wurtzite AlN, carbon-titanium pair (C_{N}–Ti_{Al}), charge -1, spin 1/2, about Cs symmetry, nucleus: Ti with 1 C at 1.93 Å and 3 N at 2.02 to 2.10 Å, part of the defect and with the most spin
functional: HSE06
remark: not checked against measurements; the sign means little, as η is near 1
e²qQ/h of ⁴⁷Ti: -32.1 MHz
η_EFG: 0.95

anatase TiO₂ (I4₁/amd), nitrogen-nitrogen pair (N_{O}–N_{O}), charge +1, spin 1/2, about Cs symmetry, nucleus: Ti with 4 O at 1.84 to 1.93 Å and 2 N at 1.90 to 2.23 Å, 2.23 Å from the atom with the most spin
functional: PBEsol on HSE06 geometries
remark: not checked against measurements; this charge is never the stable one
e²qQ/h of ⁴⁷Ti: 6.91 MHz